Computed values

abstraction reaction Nb(CH3)3Cl2 + SiH3 → Nb(CH3)3Cl + SiH3Cl in the gas phase
functional: CCSD(T)//ωB97X-D3(BJ)
remark: the same calculation in ωB97M-V missed its lab check on transition metals' reaction enthalpies
enthalpy change of the reaction at 298 K: -72.4 kJ/mol

the gas-phase reaction SiH2(NHtBu)2 → SiH2(NH2)(NHtBu) + Me2C=CH2
functional: CCSD(T)//PBE0-D3(BJ)
remark: not checked against measurements
reaction enthalpy ΔHr at T = 298 K: 62.5 kJ/mol

gas-phase reaction Zn(iPr-amd)(C2H5) → Zn(iPr-amd) + C2H5, iPr-amd: N,N'-diisopropylacetamidinate
functional: PBE0-D3(BJ)
remark: not checked against measurements
reaction enthalpy ΔrH at T = 298 K: 273.4 kJ/mol
ΔS at 298 K and 1 bar: 188 J/(mol K)

gas-phase protolysis MoH2Cp2 + CH3OH → MoH(CH3O)Cp2 + H2
functional: ωB97M-V//ωB97X-D3(BJ)
remark: this method missed its lab check on transition metals' reaction enthalpies
enthalpy change of the reaction at 298 K: 29.1 kJ/mol
Gibbs free energy of the products relative to the reactants at 100 °C and 1 bar: 47.6 kJ/mol
Gibbs free energy of the products relative to the reactants at 200 °C and 1 bar: 52.5 kJ/mol
Gibbs free energy of the products relative to the reactants at 300 °C and 1 bar: 57.0 kJ/mol
Gibbs free energy of the products relative to the reactants at 400 °C and 1 bar: 61.3 kJ/mol